{"formula": "monoclinic WPbSSe₃", "sg": "Pm", "xc": "RPA@r2SCAN", "ΔE_f [eV per atom]": -0.30}
{"formula": "tetragonal Mn₂HfSb₂", "sg": "I4/mmm", "xc": "DFT (PBEsol)", "ΔE_f [eV per atom]": 0.10}
{"formula": "tetragonal Pd₄Au₄Ge", "sg": "I4/mmm", "xc": "DFT (PBEsol)", "ΔE_f [eV per atom]": -0.14}
{"formula": "hexagonal In₂Pd₆Sc", "sg": "P6̄2m", "xc": "PET-MAD-S 1.6 (machine-learned potential)", "ΔE_f [eV per atom]": -0.58}